Computed values

With r²SCAN, we obtain for the (1 0 0) face of zinc metasilicate (ZnSiO$_{3}$) (Ibam) (O-terminated, with Si and 2 O beneath) a surface energy γ of 0.62 J/m².

Calculations on Y$_{2}$Mo$_{4}$O$_{15}$ (0 1 1) (P2$_{1}$/c) (O-terminated, with 2 O beneath) with r²SCAN yield a surface energy γ of 0.54 J/m².

Calculations on the (110) surface of BaSr3S4 (P4/mmm) (ending in BaSr3S4 over BaSr3S4) with r²SCAN+rVV10 yield a surface energy γ of 0.50 J/m².

With r²SCAN, we obtain for HfZr$_{4}$C$_{5}$ (1 1 0) (I4/mmm) (HfZr$_{4}$C$_{5}$-terminated, with HfZr$_{4}$C$_{5}$ beneath) a surface energy γ of 1.74 J/m².

Calculations on HfZr$_{3}$Ru$_{4}$ (10-11) (R-3m) (terminated by a half-occupied layer of Hf, with Ru beneath) with r²SCAN yield a surface energy γ of 2.64 J/m².

Calculations on the (10-14) surface of SbSiSe3 (R-3) (ending in Se over Se, Sb and Si) with r²SCAN+rVV10 yield a surface energy γ of 0.32 J/m².

Calculations on Ni$_{2}$GaO$_{4}$ (1 0 0) (Fd-3m) (terminated by a half-occupied layer of Ga, with Ni$_{2}$O$_{4}$ beneath) with r²SCAN yield a surface energy γ of 1.27 J/m².

With r²SCAN, we obtain for BaNiGe (1 0 1) (Pnma) (Ba-terminated, with BaGe beneath) a surface energy γ of 0.66 J/m².

With r²SCAN, we obtain for SrAl$_{2}$Ge$_{2}$ (10-10) (P-3m1) (terminated by a half-occupied layer of Sr, with AlGe beneath) a surface energy γ of 0.88 J/m².

With r²SCAN+rVV10, we obtain for the (11-20) face of cadmium sulphide (CdS) (R3m) (CdS-terminated, with CdS beneath) a surface energy γ of 0.56 J/m².

With r²SCAN, we obtain for the (10-10) surface of La3MnGaS7 (P63) (ending in S over S and La) a surface energy γ of 0.81 J/m².

With r²SCAN+U, we obtain for the (110) surface of ZnMn2O4 (I41/amd) (ending in half a plane of Zn over 2 O) a surface energy γ of 1.31 J/m².

With r²SCAN, we obtain for Ba$_{6}$SrZr(BO$_{3}$)$_{6}$ (11-20) (R-3) (terminated by a half-occupied layer of Ba$_{2}$O$_{2}$, with Ba beneath) a surface energy γ of 0.77 J/m².

With r²SCAN, we obtain for the (1 0 1) face of thorium germanate (ThGeO$_{4}$) (I4$_{1}$/amd) (Th-terminated, with 2 O beneath) a surface energy γ of 1.30 J/m².

Calculations on fcc calcium (1 1 0) (Ca-terminated, with Ca beneath) with r²SCAN yield a surface energy γ of 0.59 J/m².

Calculations on LaZn$_{2}$AlGe (0 0 1) (P4/nmm) (terminated by a half-occupied layer of Zn, with Ge beneath) with r²SCAN yield a surface energy γ of 1.24 J/m².